When Pb2CdBeS4 (space group P3m1) is calculated with GGA-PBEsol, the formation enthalpy is -0.5 eV per atom.
When Ga3Ti5 (space group #65) is calculated with PET-OMAD-S (machine-learned potential), the formation enthalpy is -0.4 eV per atom.
When EuLaMg2 (space group #225) is calculated with PET-OMat-S (machine-learned potential), the formation enthalpy is -0.1 eV per atom.
We ran HSE06 hybrid DFT on ordered Mg0.25Cd0.25Zn0.5Te (space group #119) (remark: doubtful: it includes the strain energy of another functional's geometry) and found that its formation enthalpy is -0.4 eV per atom.
When CaK2Se4Ti (space group #10) is calculated with PET-MAD-S 1.6 (machine-learned potential), the formation enthalpy is -1.6 eV per atom.
When InLuSn2 (space group #129) is calculated with PET-OMAD-S (machine-learned potential), the formation enthalpy is -0.4 eV per atom.
We ran rVV10 on Se2Te4W3 (space group #187) and found that its formation enthalpy is -0.1 eV per atom.
We ran MACE-MPA-0 (machine-learned potential) on Nb6TaZr (space group #38) and found that its formation enthalpy is 0.0 eV per atom.
When W3ZrS8 (space group P-6m2) is calculated with r2SCAN+D3(BJ), the formation enthalpy is -1.1 eV per atom.
We ran HSE06 hybrid DFT on Al4Ca2PdPt5 (space group #65) and found that its formation enthalpy is -1.2 eV per atom.
We ran r2SCAN+rVV10 on Nb2TaTe8W (space group #44) (remark: doubtful: it includes the strain energy of another functional's geometry) and found that its formation enthalpy is -0.4 eV per atom.
When Au2Ni3Ti (space group #65) is calculated with GGA-PBEsol, the formation enthalpy is -0.3 eV per atom.